DFT results

HSE06 run on cubic WAl12 (Im-3), Si dopant on a W site, on 1 of 4 sublattice sites finished: near-Fermi-level density of states (DOS, window half-width ≈ 0.4 eV) = 0.260 states/eV per atom
PET-OMAD-S (machine-learned potential) run on tetragonal Mg3IrAu2(110) (P4/mmm), 13.4 Å thick finished: surface energy per unit area = 1.2 J m-2
PET-OMat-S (machine-learned potential) run on tetragonal VMo4GeSi2 (I4/mcm) finished: lowest Γ-point phonon frequency excluding acoustic modes (imaginary reported as negative) = 119.2 cm⁻¹
HSE06 run on monoclinic NiAuSn6(110) (C2/m), 9.9 Å thick (remark: doubtful: it includes the strain energy of another functional's geometry) finished: surface energy per unit area = 0.6 J m-2
HSE06 run on Bi4Sb2SeTe8, neutral Bi vacancy (next to 2 Se and 4 Te) in a sheet, 30-atom cell (remark: doubtful: the cell, or its vacuum, may be too small for this result) finished: calculated widest gap in the density of states around EF = 1.164 eV
r2SCAN run on monoclinic AgCuAl (P21/m) finished: near-Fermi-level density of states (DOS, window half-width ≈ 0.2 eV) = 0.262 states/eV per atom
rev-vdW-DF2 run on tetragonal CaHI (P4/nmm), isolated sheet, 2-layer finished: CBM depth below vacuum = 3.0 eV
HSE06 run on monoclinic ZrTa2WC4 (C2/m) finished: near-Fermi-level density of states (DOS, window half-width ≈ 0.4 eV) = 0.288 states/eV per atom
PET-OMAD-S (machine-learned potential) run on rhombohedral ordered GaP0.4Sb0.6(11-20) (R3m), 4.1 Å thick finished: surface energy per unit area = 0.5 J m-2
r2SCAN run on tetragonal BaCaMgAu2 (I-4m2), Ag dopant on a Mg site, on 1 of 5 sublattice sites finished: substitutional energy = -0.1 eV
r2SCAN run on Pt3Ag (R-3m), (11-20) surface, 4.1 Å film finished: WF = 5.0 eV
r²SCAN+rVV10 run on tetragonal ordered Hf0.5Ti1.5Pd(110) (P4mm), 6.6 Å thick finished: near-Fermi-level density of states (DOS, window half-width ≈ 0.2 eV) = 1.241 states/eV per atom
HISS+SOC run on CaPtAl, (100) thin film, ~7 Å thick, outermost Al replaced by Sn (remark: doubtful) finished: WF = 4.1 eV
r2SCAN run on trigonal Ta2NbSi3C6 (P3m1), neutral Si-on-C antisite (site 1 of 6), 36-site supercell, all Δμ = 0 relative to the elemental phases finished: E_form = 2.5 eV
PET-OMat-S (machine-learned potential) run on RuPt7Al8 (Pm-3m) finished: formation energy = -0.9 eV atom⁻¹
rVV10 run on stibnite Sb2S3 (Pnma), Be dopant on a Sb site (5-fold site), on 1 of 16 sublattice sites finished: substitutional energy = 0.3 eV
r2SCAN run on orthorhombic LaCo2Ga5(100) (Immm), 9.9 Å thick finished: near-Fermi-level density of states (DOS, window half-width ≈ 0.2 eV) = 0.612 states/eV per atom
HSE06 run on monoclinic Cs3TlGa2O6 (C2/m) finished: mean nearest-neighbour (NN) distance of thallium for a coordination number of 6 = 2.311 angstrom, mean nearest-neighbour (NN) distance of gallium for a coordination number of 6 = 2.110 angstrom
HSE06 run on FePd2Cu, (100) film, about 8 Å thick ({110} on the underlying tetragonal axes) (remark: doubtful: the cells may be in different spin or electronic states, so their differences needn't come from the stated change) finished: near-Fermi-level density of states (DOS, window half-width ≈ 0.2 eV) = 0.207 states/eV per atom, near-EF spin polarization = 3.40 %, largest local magnetic moment (spin contribution) = 3.643 μB
PET-OMat-S (machine-learned potential) run on rhombohedral MnFe2Ni2 (R-3m) finished: mean atomic volume = 11 Å^3/atom
mBEEF run on Ta3NbC5 (Cm) (remark: doubtful: it includes the strain energy of another functional's geometry) finished: formation energy = -0.1 eV atom⁻¹
r2SCAN run on Mg2Cd3Te5 (R3m), (11-20) surface, 9.2 Å film finished: CBM depth below vacuum = 3.5 eV
r²SCAN+rVV10 run on tetragonal Nb4CoAs (P4/mcc), neutral Co-on-Nb antisite, 24-site supercell, all Δμ = 0 relative to the elemental phases finished: E_form = 1.8 eV
mTASK run on Ni3Al (P63/mmc), (10-10) surface, 8.7 Å film finished: magnetic moment = 0.3 μB per atom